Computed values

| Crystal | Symmetry | Method | Theoretical E_gap [eV] |
|---|---|---|---|
| Cd3Hg2S3Se2 | R3m | HSE06+D3(BJ) | 0.62 |